First-principles data

Ba₃SrPo₄ (space group Pm3̄m, No. 221) was studied in HSE06, where its calculated band gap equals 2.1 eV.

Within MACE-MPA-0 (machine-learned potential), Zr₂MoCu (space group P4/mmm, No. 123) is found to have a K0 of 118 GPa.

Within r2SCAN, the (010) surface of Cu2HgSiS3Se (space group Cm) (3.9 Å film) is found to have an IP of 5.9 eV.

Within HSE06, the Hf₆N₅ (110) surface (space group C2/m, No. 12) (d_slab = 13.7 Å) is found to have a calculated band gap of 0.0 eV.

Within LDA, the Ba₂ScO₄ (001) surface (space group I4/mmm, No. 139) (d_slab = 6.6 Å) is found to have an E_vac − EF of 4.4 eV.

Within SCAN, the rutile tin dioxide (101) surface (d_slab = 8.0 Å) is found to have an E_vac − E_CBM of 6.3 eV. When SnO2 (P42/mnm) is measured, the electron affinity is 4.8 eV.

The (010) surface of Pb3Sn2S2Te3 (space group Cm) (4.4 Å film) was studied in PBEsol, where its mean NN distance equals 2.771 Å, its film thickness (nucleus to nucleus) equals 2.261 Å and its minimum nearest-neighbour distance equals 2.602 Å.

Substitutional Ga on the Zn site (site 1 of 2) in La₄Zn₃Si₅ (space group P6̄m2, No. 187) (1 out of 9) was studied in r2SCAN, where its average DOS within approximately ±0.4 eV of the Fermi level equals 0.410 states/eV per atom.

the Co₃Pd (100) surface (space group I4/mmm, No. 139) (d_slab = 7.2 Å) was studied in LDA, where its average DOS within approximately ±0.2 eV of the Fermi level equals 1.387 states/eV per atom, its spin polarization near the Fermi level equals -72.83 % and its largest on-site spin moment equals 1.886 μ_B.

A neutral vacant Te site (site 4 of 8) in CdZn₇Te₈ (space group P3m1, No. 156) (48-site supercell, all Δμ = 0 relative to the elemental phases) was studied in r²SCAN+D3(BJ) (remark: doubtful: it includes the strain energy of another functional's geometry), where its formation energy E_f equals 2.5 eV.

Within r2SCAN, BaRhTeO₆ (space group P312, No. 149) is found to have a unit-cell edge length a of 5.234 Å, a cell length c of 5.814 Å, a ρ of 5.584 g/cm³, a mean NN distance of 2.033 Å and a minimum nearest-neighbour distance of 1.944 Å.

A free-standing 2D crystal of MoSTe (space group Imm2, No. 44) (2L) was studied in LDA, where its IP equals 5.2 eV.

A neutral Sn interstitial in TiSnSe2Te2 (space group P2/m) (24-atom cell) was studied in rVV10 (remark: doubtful: this method may have relaxed the cell to another structure than the given one), where its average DOS within approximately ±0.4 eV of the Fermi level equals 0.470 states/eV per atom.

LaRh2 (space group P63/mmc) was studied in MACE-MPA-0 (machine-learned potential), where its formation energy from the elements equals -0.6 eV/atom.

Zn₂Ge₂SbP₃ (space group C2, No. 5) was studied in rSCAN (remark: doubtful: it includes the strain energy of another functional's geometry), where its ΔH_mix relative to ZnGeP₂ (I4̄2d) and ZnGeSb₂ (I4̄2d) equals 42.82 meV atom⁻¹.

the NbV₄W₅ (110) surface (space group P4/mmm, No. 123) (d_slab = 8.7 Å) was studied in vdW-DF2, where its average DOS within approximately ±0.2 eV of the Fermi level equals 0.927 states/eV per atom.

Within HSE06, substitutional Au on the Pt site (site 1 of 2) in D022 VPt₃ (space group I4/mmm, No. 139) (1 out of 24) is found to have a ΔE_sub of 0.4 eV.

Substitutional Sr on the Nb site in Nb₂AlC MAX phase (1 out of 16) was studied in r²SCAN+D3(BJ)-ATM+SOC (remark: doubtful: it includes the strain energy of another functional's geometry), where its ΔE_sub equals 4.0 eV.

Pt9Cu2Ga (space group P4/mmm) was studied in r2SCAN, where its unit-cell edge length a equals 3.891 Å and its cell length c equals 11.58 Å.

Within HSE06, substitutional Lu on the La site (12-fold site) in La₅Ag₂Sn (space group I4/mcm, No. 140) (1 out of 20) is found to have an average DOS within approximately ±0.4 eV of the Fermi level of 0.917 states/eV per atom.

Substitutional As on the Se site (site 1 of 3) in Hg₂Zn₆S₅Se₃ (space group R3m, No. 160) (1 out of 9) was studied in PBEsol0, where its calculated largest gap near EF equals 0.702 eV and its calculated energy separation between the highest filled and lowest empty states equals 0.000 eV.

Within HSE06+D3(BJ), a sheet of PuI3 (space group Cmcm) (2 layers) is found to have an IP of 6.5 eV.

The (110) surface of MoPt (space group Pmma) (7.0 Å film) was studied in MACE-MPA-0 (machine-learned potential), where its surface energy per unit area equals 2.5 J m⁻².

Ba2Ag3ZnAl4 (space group P-4m2) was studied in PBEsol, where its average DOS within approximately ±0.4 eV of the Fermi level equals 0.630 states/eV per atom.